Simulation summary

Cd$_{5}$SSe$_{2}$Te$_{2}$ in R3m, -1% uniaxial strain along [0001]; PBE+D3; theoretical energy gap: 0.2 eV
GaAgSr$_{2}$O$_{4}$ in P4/mmm, on the lattice of Sr2AgInO4; MS2; theoretical energy gap: 0.8 eV
rock-salt magnesium monosulfide in Fm$\bar{3}$m, +5.4% shear strain between [001] and [110]; B3LYP; theoretical energy gap: 3.9 eV
SnAuCuAg in F$\bar{4}$3m; r²SCAN; theoretical energy gap: 0.0 eV
HfSiC$_{2}$ in R3m, -2% biaxial strain in the (0001) plane; HSE06@PBE; theoretical energy gap: 2.0 eV
K2Sn2O3 in I213, +1.6% biaxial strain in the (111) plane; PBEsol; theoretical energy gap: 1.2 eV
NbTa$_{3}$O$_{10}$ in Pm, +4.5% shear strain between [100] and [001]; HSE06@PBE; theoretical energy gap: 4.0 eV
CoPt2NiSi4 in Pm, +4.5% biaxial strain in the (001) plane; r²SCAN; theoretical energy gap: 0.0 eV